Computed values

[optB88-vdW//rev-vdW-DF2] reaction Rh(acac)3* → Rh(CH3C(O)CHC(CH2)O)(acac)2* + H* on Rh(111) precovered with 3.8 CO per nm², 1.57 nm² cell, acac: acetylacetonate (remark: the same calculation in rev-vdW-DF2 missed its lab check on clean surfaces' barriers; the barrier may be too high, as the path starts above the reactants' lowest state; any barrier to entering the layer is left out): apparent activation barrier, referenced to the gas-phase reactant = -2.64 eV
[RPBE//rev-vdW-DF2] MoCl5(ads) → MoCl4(ads) + Cl(ads) on Mo(110) at a C2H5 precoverage of 3.6 nm⁻², A = 1.12 nm² (remark: only an estimate, as no saddle converged; further bonds break past the saddle): apparent activation barrier, referenced to the gas-phase reactant = -2.76 eV
[r2SCAN+rVV10//rev-vdW-DF2] dissociation of adsorbed Ru(acac)3 into adsorbed Ru(CH3C(O)CHC(CH2)O)(acac)2 and adsorbed H on Ru(10-11), acac: acetylacetonate (remark: the same calculation in rev-vdW-DF2 missed its lab check; the barrier may be far too high, as the path may not begin at the reactant's lowest pose): apparent activation barrier, referenced to the gas-phase reactant = -5.86 eV